NbRu2Pd (P4/mmm) by DFT (r2SCAN) → field gradient Vzz (Nb) -0.96 ×10²¹ V/m², field gradient's asymmetry (Nb) 0.00, quadrupole coupling size (Nb) 7.45 MHz, highest NQR line (Nb) 1.24 MHz, field gradient Vzz (Ru) -1.59 ×10²¹ V/m², field gradient's asymmetry (Ru) 0.32
Ti2InC MAX phase by DFT (r2SCAN) → plasma frequency 3.60 eV, rms Fermi velocity 5.15 ×10⁵ m/s, resistivity times mean free path 19.9 ×10⁻¹⁶ Ω m², lowest plasma frequency 1.74 eV, highest plasma frequency 4.24 eV, resistivity times mean free path along best axis 14.4 ×10⁻¹⁶ Ω m²
RhCu2 (P-3m1, no. 164) by DFT (r2SCAN) → magnetic moment 0.00 μB per atom
MnOsSb2O6 (P21/c, no. 14) by r²SCAN+U → electron mass (along b) 1.6 m_e, electron mass (normal to the bc plane) 2.2 m_e, electron mass (along c) 4.4 m_e